{"formula": "clean Ge(001)-(2×1) apart from the reaction site", "case": "reaction F* + H* → HF(g) (recombinative desorption) at neighbouring atoms of two dimers in one row (Ge-F and Ge-H), 2.56 nm² cell", "xc": "HSE06-D3(BJ)//r2SCAN+rVV10", "remark": "r2SCAN+rVV10 missed its lab check on barriers", "forward activation energy [eV]": 1.73, "energy barrier of the reverse surface reaction, from adsorbed products [eV]": 0.62}
{"formula": "layered hexagonal (held flat) AlN with Ga on 12.5% of the cation sites and Y on 12.5% of the cation sites", "case": "stress-free, one quasi-random Al36Ga6Y6N48 cell", "xc": "r2SCAN+rVV10", "remark": "not checked against measurements", "cell parameter a [Å]": 3.386, "c [Å]": 4.333}
{"formula": "3C-silicon carbide", "case": "Mn on the Si site (MnSi), 3C polytype, charge 0, spin 3/2, about Cs symmetry", "xc": "r2SCAN on HSE06 geometries", "integrated spin density summed over all C sites [electrons]": -0.24, "integrated spin density summed over all Mn sites [electrons]": 3.01, "integrated spin density summed over all Si sites [electrons]": 0.23}
{"formula": "amorphous In-Ga-O with In:Ga = 2:1", "case": "O atom (bonded to 2 In and 1 Ga at 1.85 to 2.16 Å), defect-free, quenched sample 7", "xc": "HSE06 on r2SCAN geometries", "remark": "such values missed their lab check; a learned potential made the glass", "C_Q (e²qQ/h) of ¹⁷O [MHz]": 5.35}
{"formula": "O* on Mo(321) with 6.3 pre-adsorbed I* per nm²", "case": "1.11 nm² cell", "xc": "rev-vdW-DF2", "d(O_ads–Mo_surf), shortest [Å]": 1.99}
{"formula": "monoclinic ZrO2", "sg": "P21/c", "case": "La on Zr's site next to interstitial H, charge +1, spin 1/2, about C1 symmetry, nucleus: Zr with 7 O at 2.03 to 2.32 Å, 3.95 Å from the atom with the most spin", "xc": "r2SCAN on HSE06 geometries", "remark": "a lower, rearranged state exists; the isotropic part lacks core polarization; in a test radical the isotropic part was over 25% off the all-electron value", "anisotropic component (A∥ − A_iso)/2 of the ⁹¹Zr hyperfine tensor [MHz]": -4.16}
{"formula": "B1-phase GaN with Mg occupying 4.17% and Sn occupying 4.17% of cation sites", "case": "stress-free, one quasi-random Ga44Mg2Sn2N48 cell", "xc": "HSE06 on r2SCAN+rVV10 geometries", "remark": "this method missed its lab check", "calculated bandgap (counting any defect levels) [eV]": 1.84}
{"formula": "5-atom titanium nucleus on the surface of monolayer WS2", "case": "lowest form found, unreacted with the surface", "xc": "GGA-PBEsol", "remark": "the same calculation in r2SCAN+rVV10 missed its lab check; the intact adatom is only metastable; rests on an intact structure that is metastable against reacting with the surface", "per-atom dissociation energy of the supported cluster into isolated adatoms [eV]": 1.70, "reaction energy for cluster(N) → cluster(N−1) + isolated adatom, all adsorbed [eV]": 2.20}
{"formula": "reactant adduct in the vapor-phase ligand-exchange step TaH2(CH3)Cl2 + BH3 → TaH3Cl2 + BH2CH3", "case": "singlet", "xc": "PBE0-D3(BJ)//ωB97X-D3(BJ)", "remark": "not checked against measurements", "ΔH_298 with respect to the isolated reactants [kJ mol⁻¹]": -175.3}
{"formula": "gas-phase dissociative electron attachment e⁻ + Cu(nacnac)(SMe2) → Cu(SMe2) + nacnac⁻", "case": "nacnac: N,N'-dimethyl-2,4-pentanediiminato", "xc": "PBE0-D3(BJ)//ωB97X-D3(BJ)", "remark": "not checked against measurements", "minimum energy thermochemically required for the reaction at 0 K [eV]": 2.23}
{"formula": "cubic aluminum arsenide", "case": "C–H defect pair (C_As–H_i), charge -2, C2v symmetry, local vibrational mode: the 13th highest of 14, mostly of atoms other than the defect's H and C, in a phonon gap", "xc": "r²SCAN", "fractional contribution to the mode's kinetic energy from the larger contributor of 2 aluminum atoms 1.98 Å from the defect's carbon": 0.23, "kinetic energy distribution (KED) fraction for the more weakly contributing of 2 Al atoms located 1.98 Å from the defect C": 0.20, "squared amplitude of the normalized mass-weighted eigenvector on a nearby As atom (larger value of 2 such atoms)": 0.11, "fractional contribution of a nearby arsenic atom to the kinetic energy of the mode (lesser of 2 such contributions)": 0.10, "fraction of the mode's kinetic energy localized on the defect's C atom": 0.09, "fractional contribution to the mode's kinetic energy from the larger contributor of 2 aluminum atoms 1.79 Å from the defect's hydrogen": 0.03}
{"formula": "hydroxylated anatase TiO2(001) at a terminal-OH coverage of 4.7 per square nanometre", "case": "band of the bend of OH bonded to Ti (mixed with the Ti-O stretch of OH bonded to Ti; the 2nd highest in wavenumber of 4 such; 2 modes per cell), 1.3 nm² cell", "xc": "rev-vdW-DF2", "remark": "such values missed their lab check in r2SCAN+rVV10; the real surface's full reconstruction is left out", "intensity-weighted harmonic frequency ΣI_iω_i/ΣI_i [cm^-1]": 878}
{"formula": "O vacancy near the interface of HfO2/SiO2 on the Si(001) substrate", "case": "3.6 Å into the amorphous HfO2 from interface 3, the second interface of SiO2 with HfO2, at a site bonded to 3 Hf, Fermi level at the VBM of Si, against O2 molecules", "xc": "HSE", "remark": "one site in one model; not checked against measurements", "formation energy of the defect with charge q = +1 [eV]": 5.79, "formation energy of the defect with charge q = 0 [eV]": 6.31}
{"formula": "interstitial O near the interface of amorphous Al2O3 on amorphous SiO2", "case": "2.0 Å into the amorphous Al2O3 from interface 1, bonded to 3 Al at charge +2, bonded to 4 Al at charge -2", "xc": "HSE", "remark": "one site in one model; a metastable level; includes a wider rearrangement of the stack; the defect moves or rebonds away from this site; not converged with the cell's size; this method missed its lab check", "(0/-1) charge transition level above the VBM of amorphous SiO2 [eV]": 2.24, "separation between the amorphous SiO2 conduction-band edge and the 0/-1 trap level, EC − Et [eV]": 5.23}
{"formula": "reaction Ti(CH3)CpCl2* → TiCpCl2* + CH3* on Al-terminated Al3Ti(110)", "xc": "harmonic transition-state theory on optB88-vdW//rev-vdW-DF2", "remark": "the same calculation in rev-vdW-DF2 missed its lab check on barriers", "log10(k1/s⁻¹), forward step, T = 200 °C": 7.0, "log10(k1/s⁻¹), forward step, T = 300 °C": 8.3, "log10 of the reverse rate constant in s⁻¹ at 300 °C, per site at unit coverages": 1.5}
{"formula": "AlN2Ti", "sg": "I4_1/amd, no. 141", "case": "P hopping between interstitial positions, at rest P takes a site of N and pushes that atom out, at the highest saddle for diffusion within the (001) plane, P next to 2 N and 1 Al, host Al displaced off the lattice sites", "xc": "r²SCAN", "net Bader charge of phosphorus [e]": 0.47, "phosphorus atomic volume V from Bader partitioning [Å³]": 10.8}
{"formula": "m-hafnium oxide", "case": "Ti–Li defect pair (Ti_Hf–Li_i), charge 0, spin 1/2, about C1 symmetry, nucleus: O with 1 Ti at 2.12 Å and 3 Hf at 2.13 to 2.22 Å, 2.12 Å from the atom with the most spin", "xc": "r2SCAN on HSE06 geometries", "¹⁷O quadrupole coupling constant [MHz]": 0.87, "integrated spin magnetization in the atom's Voronoi volume [electrons]": 0.014}
{"formula": "the reaction CH2CHCCH* → CHCHCCH* + H* on Mo/Si-terminated tetragonal MoSi2(110)", "xc": "rev-vdW-DF2", "remark": "not checked against measurements", "ΔE of reaction with adsorbates at infinite separation [eV]": 0.16}
{"formula": "β-Si3N4 (0001) face with 6.0 F/nm² plus 6.0 NH/nm²", "case": "one impact of a neutral 50 eV Ar atom, incident along the normal, aimed at a point 0.1 Å from the highest Si atom, on a line that passes 0.93 Å from F 1.1 Å above the top and 0.10 Å from Si 0.1 Å below the top, slab at 0 K, depths below the host's highest atom, negative above it", "xc": "r2SCAN molecular dynamics", "remark": "one trajectory, not a mean", "instantaneous slab kinetic energy (t = 26.1 fs) [eV]": 20.52, "instantaneous slab kinetic energy (t = 39.7 fs) [eV]": 23.22, "instantaneous slab kinetic energy (t = 58.6 fs) [eV]": 17.77, "instantaneous slab kinetic energy (t = 76.5 fs) [eV]": 15.61, "instantaneous slab kinetic energy (t = 93.5 fs) [eV]": 14.99, "instantaneous slab kinetic energy (t = 110.2 fs) [eV]": 16.86}
{"formula": "SiO2 on polar GaN surfaces", "case": "Ga atom (bonded to 3 N at 1.87 to 1.89 Å; 6.6 Å from the defect's centre; 1.0 Å into the GaN from the interface at the Ga face (0001) of GaN) at an O vacancy with added H (charge +3; 1.6 Å into the amorphous SiO2 from the interface at the Ga face (0001) of GaN) in a stack", "xc": "PBEsol ΔSCF on HSE06 geometries", "remark": "atoms' shifts narrowly missed their lab check; one small model of the interface; atoms move off their sites; the passivant doesn't stay bonded at the defect; a final state kept from drawing electrons into an empty level", "Ga 2p CLS vs. the same atom with the defect absent [eV]": 1.13, "contribution of initial-state effects to the gallium 2p XPS shift compared with the same atom without the defect [eV]": 1.31, "contribution of final-state screening to the gallium 2p XPS shift compared with the same atom without the defect [eV]": -0.18}
{"formula": "gaseous SnH(vinyl)", "case": "name: hydrido(vinyl)tin", "xc": "G0W0@ωB97X-D3(BJ)//ωB97X-D3(BJ)", "remark": "not checked against measurements", "binding energy of the occupied level numbered 2 from the HOMO, degenerate sets counted once [eV]": 10.4, "binding energy of the occupied level numbered 3 from the HOMO, degenerate sets counted once [eV]": 10.4, "binding energy of the occupied level numbered 4 from the HOMO, degenerate sets counted once [eV]": 13.7, "binding energy of the occupied level numbered 5 from the HOMO, degenerate sets counted once [eV]": 15.0, "binding energy of the occupied level numbered 6 from the HOMO, degenerate sets counted once [eV]": 16.1, "binding energy of the occupied level numbered 7 from the HOMO, degenerate sets counted once [eV]": 18.9}
{"formula": "Pb adatom on free-standing 1T-phase PtSe2 monolayer with a single Pt monovacancy", "xc": "HSE06+rVV10 on r2SCAN+rVV10 geometries", "remark": "the same calculation in r2SCAN+rVV10 missed its lab check; the atom pulls one of the sheet's from its place", "energy of the transition state for crossing the sheet, with the free atom as zero [eV]": -2.70, "ETS for penetration vs. adatom on the pristine sheet [eV]": -1.15}
{"formula": "amorphous In-Zn oxide (In:Zn = 1:2)", "case": "In atom (bonded to 5 O; to 6 O without the defect; 2.88 Å from the defect) at interstitial H (charge -1; as a hydroxyl; nearest metals Zn at 2.2 Å, Zn at 2.5 Å, Zn at 2.6 Å, In at 2.8 Å and In at 2.9 Å)", "xc": "r²SCAN", "remark": "not checked against measurements; a learned potential made the glass; it may ionize in a larger cell; metals trap two of the electrons, and in HSE06 such forms are almost never as stable as charge +1; without the cell's charged background, about 0.2 eV higher per unit of positive charge; with the core hole its sign may differ", "initial-state In 1s binding energy relative to the average for indium in the defect-free film [eV]": 0.03, "initial-state contribution to the In 1s binding energy shift, referenced to the same atom with no defect present [eV]": 0.03}
{"formula": "α-PbO2-structured TiO2 with 1 Sc_Ti and 1 Sb_Ti substitutions in 16 formula units", "case": "lowest arrangement found, stress-free", "xc": "HSE06 on r2SCAN+rVV10 geometries", "remark": "the same calculation in r2SCAN+rVV10 missed its lab check; these methods wrongly put other TiO2 phases below rutile; the α-PbO2-type cell's phonons weren't tested", "total energy with respect to the rutile phase [meV per formula unit]": -8.7}
{"formula": "an O vacancy near the interface of HfO2 on Si(001)", "case": "1.1 Å into the amorphous HfO2 from interface 1, the upper (001) face of Si against HfO2, total charge 0, reaction: the O vacancy + H2 → 2 H on its cations", "xc": "HISS", "remark": "one path at one site in one model; the bonds that change differ from those named; an end point may not be fully relaxed; the path dips below its end; the reactants have a lower arrangement; not checked against measurements", "energy change of the reaction (products minus reactants) [eV]": -0.47}
{"formula": "α-cristobalite SiO2(101) surface with a single-silanol density of 4.9 nm⁻²", "case": "reaction O-Cu(acac)* + H2O → O-Cu(OH)* + Hacac (co-reactant's ligand exchange; following O-H* + Cu(acac)2 → O-Cu(acac)* + Hacac; the grafted Cu is bonded to one O of the surface), 1.63 nm² cell", "xc": "r2SCAN+rVV10", "remark": "the saddle may be that of another motion", "TS distance between the Cu and O atoms that become bonded [Å]": 1.82, "distance between H and O at the transition state, the shorter of two bonds the reaction forms [Å]": 0.97, "distance between H and O at the transition state, the longer of two bonds the reaction forms [Å]": 1.01, "TS bond length of the shorter of the two O–H bonds that are cleaved [Å]": 1.54, "transition-state interatomic distance of the O–H bond broken in the reaction, larger of two values [Å]": 2.30, "TS bond length of the shorter of the two Cu–O bonds that are cleaved [Å]": 1.91}
{"formula": "ordered Ga0.125Al0.875N", "sg": "Cm, no. 8", "case": "Gd on the Al site (GdAl), an ordered alloy, on the 2a site with 4 N neighbours at a mean 1.90 Å", "xc": "HSE", "emission linewidth at 300 K for electron capture by the +1 charge state [eV]": 0.56}
{"formula": "Al4Sb3As", "sg": "P-43m", "case": "Bi on Al's site, an ordered alloy, in the growth that favours it most, with chemical potentials relative to the elements of 0 eV for Bi and -0.45 eV for Al", "xc": "r2SCAN+rVV10 with HSE06 band edges", "remark": "the defect may not keep this charge in a larger cell; not checked against measurements", "defect formation energy ΔHD,q (q = -1, EF = EV) [eV]": 3.20}
{"formula": "zinc-blende Si0.5Ge0.5", "sg": "F-43m, no. 216", "case": "Ag on the Si site (AgSi), an ordered alloy, net spin 2 μB at charge -1 and 1 μB at charge -2", "xc": "HISS", "remark": "the spin is unsure; this method missed its lab check", "(1-/2-) double acceptor level above the valence band [eV]": 1.07, "(1-/2-) double acceptor level below the conduction band [eV]": 0.28}
{"formula": "bare GaN(10-10)", "case": "P atom (bonded to 3 H, and to Ga of the surface) of intact adsorbed PH3, coverage 1.01 per nm²", "xc": "HSE06 ΔSCF on r2SCAN+rVV10 geometries", "remark": "not checked against measurements", "XPS chemical shift of P 2p3/2 vs. P bonded to 3 H in PH3(g) [eV]": -0.16}
{"formula": "interstitial O near the Ge(001)/GeO2 interface", "case": "1.2 Å into the Ge from interface 1, bonded to 2 Ge at charge 0, bonded to 2 Ge at charge -2, Fermi level at the VBM of Ge, against O2 molecules", "xc": "r²SCAN", "remark": "one site in one model; its rebonding leaves an atom further out short of a bond; its depth differs with its charge; not checked against measurements", "formation energy of the defect with charge q = -1 [eV]": -1.15}
{"formula": "m-phase HfO2(001) contacted on both sides by Ti3AlC(001)", "case": "Al atom (bonded to 1 O at 1.87 Å and 7 Ti at 2.74 to 3.10 Å; 3.2 Å from the defect's centre; in the electrode's outer plane) at La on Ti's site (0.5 Å outside the electrode's outer plane) in a stack", "xc": "LAK ΔSCF on r2SCAN geometries", "remark": "atoms' shifts narrowly missed their lab check; one small model of the interface; atoms move off their sites; the stack's own moments are left out; the frozen core made Al's shifts 12% off in test molecules", "Al 2p CLS vs. the same atom with the defect absent [eV]": -0.23}